We ran LDA on a film, in (10-10) orientation, of Ca2MgIn6 (roughly 11 angstroms thick, using the ordered phase's crystallographic axes, outermost indium atoms replaced by gallium) and found that its computed E_gap is 0.00 eV.

When Fe2Co2Ge [R-3m] is calculated with HSE06, the computed E_gap is 0.00 eV.

When Pb8SeSTe6 [P-1] is calculated with LDA, the computed E_gap is 0.61 eV.

When the La4Ir2Rh (001) surface [C2/m] (12.6 Å slab) is calculated with HSE06, the computed E_gap is 0.00 eV.

When Nb8Mn3Fe5 [Pm-3m] is calculated with HSE06, the computed E_gap is 0.00 eV.

When the ZrAu3 (100) surface [Pmmn] (12.0 Å slab) is calculated with WC, the computed E_gap is 0.00 eV.

When the wurtzite MgS (11-20) surface [P63mc] (14.1 Å slab) is calculated with HSEsol, the computed E_gap is 4.41 eV.

When a film, in (11-20) orientation, of Mg4Pt2GaGe (roughly 11 angstroms thick, using the ordered phase's crystallographic axes, outermost magnesium atoms replaced by mercury) is calculated with HSE06, the computed E_gap is 0.00 eV.